DFT results

α-cristobalite SiO2(101) at a single-silanol coverage of 4.9 groups/nm², etch step (*O)3Si(CF3) + HF(g) → (*O)3SiF + CHF3(g) (HF replacing CF3), supercell cross-section 1.63 nm²
functional: RPBE//r2SCAN+rVV10
remark: r2SCAN+rVV10 missed its lab check on barriers
activation barrier (from the adsorbed state): 2.45 eV
transition-state energy (relative to the separated reactants): 2.04 eV
reverse barrier (from the adsorbed products): 3.94 eV

SiGe (F-43m) with P on 0.926% of the Si sites (2.2×10²⁰ cm⁻³), ordered alloy, periodic array of neutral dopants, at the undoped r2SCAN lattice, no spin-orbit coupling
functional: TASK on r2SCAN geometries
remark: not checked against measurements
band velocity relative to the undoped band's (corrected for the array's band folding, at the Fermi surface): 0.95
spectral weight kept by the unfolded band (at the Fermi surface): 86 %
share of the band on P (at the Fermi surface): 3.3 %
share of the band on the replaced atom before doping (at the Fermi surface): 0.4 %

[Co(H2O)6]³⁺(aq) + C2O4²⁻(aq) ⇌ [Co(C2O4)(H2O)4]⁺(aq) + 2 H2O, ligand, in any protonation state: oxalate
functional: r2SCAN-D4/SMD//B3LYP-D4 with 12 explicit outer waters
remark: the same calculation in ωB97M-V/SMD missed its lab check; the method's mean absolute error on like measurements is 1.9 log units
log10 of the binding constant at 25 °C: 15.6

2H-WS2:V (P63/mmc, [V] = 3.7×10²⁰ cm⁻³, 2% of W sites), neutral dopants periodically arranged in the layered bulk, cell fixed to the undoped r2SCAN+rVV10 one, spin-orbit interaction omitted
functional: LAK on r2SCAN+rVV10 geometries
remark: not checked against measurements
energy of the conduction valley at 0.25 of the way from K to H relative to the band edge (undoped host): 0.163 eV
change on doping in the energy of the conduction valley at 0.25 of the way from K to H relative to the band edge: -0.019 eV

bare Mo(110) surface, (diisopropylamino)silane adsorbed on a full inhibitor layer of aniline (bound by aniline → C6H6N* + ½ H2; 2.6 per nm²), lateral cell area 1.54 nm², under 10 Pa of gas
functional: transition-state theory on optB88-vdW//r2SCAN+rVV10
remark: not checked against measurements; with estimated vibrations
log10 of the equilibrium fractional coverage by the intact molecule, ignoring reactions (250 °C): -7.5

Hf0.5Zr0.5O2 in space group Pca2₁ (No. 29), relaxed lattice parameters and positions (zero stress), one Hf16Zr16O64 SQS, no configurational averaging
functional: PBEsol
remark: not checked against measurements
mean optical permittivity: 5.33

adlayer of (CH3)3CN on the Si termination of NbSi2(10-12), cell cross-section 2.05 nm^2
functional: rev-vdW-DF2
remark: not checked against measurements; lies above a mixture of thinner and denser layers in rev-vdW-DF2
mean formation energy per adsorbate (3.4 per nm², against CH4(g), NH3(g) and H2(g)): 2.03 eV

gaseous RuMeF2, name: difluoro(methyl)ruthenium
functional: PBE0-D3(BJ)//ωB97X-D3(BJ)
remark: not checked against measurements
vertical ionization energy: 9.68 eV
vertical electron affinity: 1.64 eV
adiabatic electron affinity: 1.75 eV
anion vertical detachment energy: 1.88 eV

pristine CoSi2(111) terminated by a complete Si–Co–Si triple layer, Cl atom (bonded to Si and Co of the surface) of adsorbed atomic Cl, adsorbed at a surface density of 0.91 × 10¹⁴ per cm²
functional: RPBE ΔSCF on r2SCAN+rVV10 geometries
remark: not checked against measurements
core-level Cl 2p3/2 binding-energy shift (relative to Cl bonded to H in gaseous HCl, after adding the adsorbate-free surface's work function): -3.52 eV

gaseous HfCp(OH), name: (cyclopentadienyl)(hydroxo)hafnium
functional: CCSD(T)//ωB97X-D3(BJ)
remark: not checked against measurements
vertical ionization energy: 6.33 eV
adiabatic ionization energy: 6.11 eV
vertical electron affinity: 0.35 eV
adiabatic electron affinity: 0.38 eV
anion vertical detachment energy: 0.38 eV

InGaZnO4 (P2/m), F on O's site next to N on O's site, with its cations ordered, in its lowest form at each charge
functional: DD-r2SCAN
remark: the pair may not be bound; its two charges lie on unlike sites or axes; not checked against measurements
transition level above valence band (+3/+1): 0.85 eV
pressure coefficient of the transition level's height above the valence band (+3/+1): -37 meV/GPa
pressure coefficient of the transition level's depth below the conduction band (+3/+1): 60 meV/GPa

the reaction Ta(CH3)3Cl2* → Ta(CH3)3Cl* + Cl* on N-terminated ε-TaN(10-11)
functional: RPBE//rev-vdW-DF2
remark: this method puts whole depositions too far uphill
reaction energy (each species adsorbed separately): -1.46 eV